Computed values

hcp Al(10-10) slab (No. 194), 9.8 Å thick film by PW91 (remark: doubtful: it includes the strain energy of another functional's geometry) => γ_surf 0.80 J m-2 [measured: Al (Fm-3m): mean surface energy = 0.98 J/m² (crystal-vapor)]
SiSe2(110) slab (No. 122), 10.0 Å thick film by DFT-r2SCAN (remark: doubtful: it includes the strain energy of another functional's geometry) => γ_surf 0.52 J m-2
PdNiSi2(100) slab (No. 31), 3.4 Å thick film by SevenNet-0 (machine-learned potential) => γ_surf 0.98 J m-2
ZnO(10-10) slab, 11.4 Å thick film by MACE-MPA-0 (machine-learned potential) => γ_surf 0.89 J m-2